Task: estimate the r2SCAN+rVV10 result for Ta6CN2 (P312).
Answer: density 15.58 g/cm³, energy above competing phases -8 meV/atom, cohesive energy 8.45 eV/atom and states at Fermi level 0.28 per eV per atom